Crystal	Space group	Case	expt.	Functional	Remark	Result
ZrS2	R-3m, #166	-	-	rev-vdW-DF2	-	calculated smallest direct gap 1.486 eV
LuGaO3	Imma, #74	keeping the LaGaO3 lattice	-	PBEsol	-	calculated band gap 2.64 eV
Ga4Sb3As7	R3	-	-	MACE-MPA-0 (machine-learned potential)	-	formation energy -0.05 eV/atom
MnIrP	P-62m, #189	-	-	LDA	-	density of states within about 0.2 eV of the Fermi level 0.519 states/eV per atom; spin polarisation near the Fermi level -68.93 %; largest spin moment on one atom 3.177 μB
VCu	Pm-3m, #221	keeping the VRu lattice	-	rev-vdW-DF2	-	density of states within about 0.2 eV of the Fermi level 1.123 states/eV per atom; mean Fermi velocity 2.095 10⁵ m/s; elastic constant C11 136.9 GPa; elastic constant C12 142.6 GPa; elastic constant C44 73.09 GPa
FeS	P-6m2, #187	at 12 gigapascals	-	r²SCAN	not the ground state	net magnetic moment 1.67 μB/atom
MgTaBi	P4/nmm, #129	keeping the MgHfBi lattice	-	SG4	-	density of states within about 0.2 eV of the Fermi level 0.789 states/eV per atom
CoAl6	R-3m, #166	-	-	PET-OMat-S (machine-learned potential)	without LO-TO splitting	highest zone-center phonon frequency 345 cm-1
CoCu4Al7	Cmm2, #35	at 16 gigapascals	-	r²SCAN	-	lattice constant a 4.508 Å; lattice constant b 8.092 Å; lattice constant c 8.167 Å; density 5.596 g/cm³; mean distance to the nearest neighbour 2.335 Å; shortest distance from Cu to its first shell of neighbours 2.254 Å
Nb4CdC2As	P-6m2, #187	-	-	PET-OMAD-S (machine-learned potential)	-	shear modulus (Hill average) 75.07 GPa; Young's modulus (Hill average) 193.1 GPa; elastic constant C11 260.6 GPa; elastic constant C12 89.15 GPa; elastic constant C13 110.1 GPa; elastic constant C33 215.6 GPa
AlTeS	P21/c	-	-	HSE06	doubtful	density of states within about 0.4 eV of the Fermi level 0.177 states/eV per atom
Ni2AgCuAl6	P3m1, #156	-	-	HSE06	doubtful: it includes the strain energy of another functional's geometry	formation energy -0.38 eV/atom
Ti3Cu2Ga3	P-62m, #189	-	-	MS1	-	calculated band gap 0.00 eV
Ti2WS2Se4	P3m1	-	-	HSE06+D3(BJ)	doubtful: it includes the strain energy of another functional's geometry	formation energy -1.01 eV/atom
Zr2SiGe3	C2	on the lattice of Ti2SiGe3	-	r²SCAN	-	mean distance to the nearest neighbour 2.587 Å; mean distance from the Zr site to its 10 nearest neighbours 2.764 Å
Mg2Ag3Cd3	P-6m2, #187	uniaxial [1-100] strain of +1.6%	-	r2SCAN+rVV10	-	density of states within about 0.2 eV of the Fermi level 0.299 states/eV per atom
ordered HfNBr0.5I0.5	Pmm2, #25	-	-	rev-vdW-DF2	-	lattice constant a 3.631 Å; lattice constant b 4.103 Å; lattice constant c 9.032 Å; density 7.302 g/cm³; mean distance to the nearest neighbour 2.364 Å
CsKMoBr6	F-43m, #216	keeping the CsKUBr6 lattice	-	PBEsol	-	mean distance to the nearest neighbour 2.828 Å; mean distance from the Mo site to its 6 nearest neighbours 2.535 Å
bcc Ar	Im-3m, #229	-	Ar (solid, Fm-3m): band gap = 14.3 eV (solid, not at room temperature)	evGW0@r2SCAN	-	calculated band gap 14.21 eV
Cd3ZnS4	R-3m	at 8 GPa	-	PBEsol	-	volume 17.4 Å³/atom
TiAl3N4	Pm-3m, #221	-	-	PBEsol+DMFT	-	calculated band gap 0.00 eV
ordered Sn0.5Ge0.5Se0.5Te0.5	Pmmm, #47	-	-	PET-MAD-S 1.6 (machine-learned potential)	without LO-TO splitting	highest zone-center phonon frequency 113 cm-1
Ni2MnFe	Pmmm, #47	-	-	HSE06	doubtful: it includes the strain energy of another functional's geometry	formation energy -0.05 eV/atom
Ba3HfTi2O9	Amm2	-	-	PBEsol	-	mean electron effective mass 0.81 m_e